Simulation summary

formula; symmetry; system; method; longest distance from O to its first shell of neighbours [Å]; strain normal to the (001) plane [%]
NaVO₂; C2/m, no. 12; -0.5% (001) biaxial strain; DFT-PBEsol; 2.046; 0.302